Computed values

1. bare tungsten(110), tris(cyclopentadienyl)lanthanum adsorbed, supercell area of 1.13 nm²: transition-state theory on r²SCAN+rVV10 (remark: crowded by its periodic images; the adsorbed molecule has a nearly broken bond) Arrhenius E_a for molecular desorption at 250 °C 3.73 eV, log10 of the frequency factor for molecular desorption in s⁻¹ at 250 °C 19.5, log10(k_des/s⁻¹) for molecular desorption at 150 °C -24.9, log10(k_des/s⁻¹) for molecular desorption at 250 °C -16.4, log10(k_des/s⁻¹) for molecular desorption at 350 °C -10.6, log10(k_des/s⁻¹) for molecular desorption at 450 °C -6.5
2. amorphous SiO2 with 4.1 OH per nm², tricarbonyl(1,3-cyclohexadiene)ruthenium adsorbed on a full inhibitor layer of butylphosphonic acid (bound by BuPO3H2 + OH* → PC4H10O3* + H2O; 3.4 per nm²), less one molecule per cell,, 1.45 nm² cell: transition-state theory on ωB97M-V//r²SCAN+rVV10 (remark: not checked against measurements; one patch of a glass that a learned potential made; the slab has a lower form; with estimated vibrations) Arrhenius E_a for molecular desorption at 250 °C 0.83 eV, log10(k_des/s⁻¹) for molecular desorption at 150 °C 8.2, log10(k_des/s⁻¹) for molecular desorption at 250 °C 10.1, log10(k_des/s⁻¹) for molecular desorption at 350 °C 11.4
3. bare (100) face of TiN, Mo(C6H6)2 adsorbed on a full inhibitor layer of bis(dimethylamino)dimethylsilane (bound by SiMe2(NMe2)2 → SiC4H12N* + C2H6N*; 1.1 per nm²), less one molecule per cell,, supercell area of 1.78 nm²: transition-state theory on optB88-vdW//r²SCAN+rVV10 (remark: not checked against measurements; a structure isn't fully relaxed; its electronic state is in doubt; with estimated vibrations) Arrhenius E_a for molecular desorption at 250 °C 0.91 eV, log10(k_des/s⁻¹) for molecular desorption at 150 °C 5.6, log10(k_des/s⁻¹) for molecular desorption at 250 °C 7.7, log10(k_des/s⁻¹) for molecular desorption at 350 °C 9.1
4. non-crystalline HfO2 with 6.7 surface OH groups per square nanometer, tetrakis(tert-butoxo)hafnium adsorbed, supercell area of 2.39 nm²: transition-state theory on r²SCAN+rVV10 (remark: not checked against measurements; one patch of a glass that a learned potential made) Arrhenius E_a for molecular desorption at 250 °C 2.39 eV, log10 of the frequency factor for molecular desorption in s⁻¹ at 250 °C 25.4, log10(k_des/s⁻¹) for molecular desorption at 150 °C -3.1, log10(k_des/s⁻¹) for molecular desorption at 250 °C 2.4, log10(k_des/s⁻¹) for molecular desorption at 350 °C 6.1, log10(k_des/s⁻¹) for molecular desorption at 450 °C 8.7
5. non-crystalline Al2O3 with 7.2 surface OH groups per square nanometer, bis(cyclopentadienyl)dihydridomolybdenum adsorbed on a full inhibitor layer of acetic acid (bound by AcOH + OH* → C2H3O2* + H2O; 5.4 per nm²), less one molecule per cell,, supercell area of 1.11 nm²: transition-state theory on r²SCAN+rVV10 (remark: not checked against measurements; one patch of a glass that a learned potential made; the reference layer relaxed to a lower form; the slab has a lower form; with estimated vibrations) Arrhenius E_a for molecular desorption at 250 °C 0.68 eV, log10 of the frequency factor for molecular desorption in s⁻¹ at 250 °C 17.0, log10(k_des/s⁻¹) for molecular desorption at 150 °C 8.9, log10(k_des/s⁻¹) for molecular desorption at 250 °C 10.5, log10(k_des/s⁻¹) for molecular desorption at 350 °C 11.5
6. bare ruthenium(0001), AlCl3 adsorbed on a full inhibitor layer of aniline (bound by aniline → C6H6N* + ½ H2; 1.9 per nm²), supercell area of 1.57 nm²: transition-state theory on rev-vdW-DF2//r²SCAN+rVV10 (remark: not checked against measurements; with estimated vibrations) Arrhenius E_a for molecular desorption at 250 °C 2.42 eV, log10(k_des/s⁻¹) for molecular desorption at 150 °C -11.7, log10(k_des/s⁻¹) for molecular desorption at 250 °C -6.2, log10(k_des/s⁻¹) for molecular desorption at 350 °C -2.5
7. a-Si3N4 surface bearing 4.3 NH2 groups and 4.3 NH groups per nm², (cyclopentadienyl)tris(dimethylamido)hafnium adsorbed on a full inhibitor layer of CF3COOH (bound by CF3COOH + NH2* → C2O2F3* + NH3; 3.4 per nm²), supercell area of 1.16 nm²: transition-state theory on ωB97M-V//r²SCAN+rVV10 (remark: not checked against measurements; one patch of a glass that a learned potential made; the slab has a lower form; with estimated vibrations) Arrhenius E_a for molecular desorption at 250 °C 0.79 eV, log10(k_des/s⁻¹) for molecular desorption at 150 °C 9.7, log10(k_des/s⁻¹) for molecular desorption at 250 °C 11.5, log10(k_des/s⁻¹) for molecular desorption at 350 °C 12.7
8. bare molybdenum(110), bis(acetylacetonato)dioxomolybdenum adsorbed on a full inhibitor layer of (dimethylamino)trimethylsilane (bound by SiMe3(NMe2) → SiC5H14N* + ½ H2; 2.0 per nm²), less one molecule per cell,, supercell area of 1.54 nm²: transition-state theory on r²SCAN+rVV10 (remark: not checked against measurements; with estimated vibrations) Arrhenius E_a for molecular desorption at 250 °C 5.83 eV, log10 of the frequency factor for molecular desorption in s⁻¹ at 250 °C 22.2, log10(k_des/s⁻¹) for molecular desorption at 150 °C -47.3, log10(k_des/s⁻¹) for molecular desorption at 250 °C -34.0, log10(k_des/s⁻¹) for molecular desorption at 350 °C -25.0
9. bare copper(111), methoxytrimethylsilane adsorbed, supercell area of 0.88 nm²: transition-state theory on r²SCAN+rVV10 Arrhenius E_a for molecular desorption at 250 °C 0.61 eV, log10 of the frequency factor for molecular desorption in s⁻¹ at 250 °C 17.2, log10(k_des/s⁻¹) for molecular desorption at 150 °C 9.9, log10(k_des/s⁻¹) for molecular desorption at 250 °C 11.3, log10(k_des/s⁻¹) for molecular desorption at 350 °C 12.2, log10(k_des/s⁻¹) for molecular desorption at 450 °C 12.9
10. bare platinum(111), MoO2Cl2 adsorbed, supercell area of 1.07 nm²: transition-state theory on rev-vdW-DF2//r²SCAN+rVV10 (remark: this method missed its lab check on desorption; its electronic state is in doubt; the adsorbed molecule has a nearly broken bond) Arrhenius E_a for molecular desorption at 250 °C 1.09 eV, log10(k_des/s⁻¹) for molecular desorption at 150 °C 4.6, log10(k_des/s⁻¹) for molecular desorption at 250 °C 7.1, log10(k_des/s⁻¹) for molecular desorption at 350 °C 8.8, log10(k_des/s⁻¹) for molecular desorption at 450 °C 9.9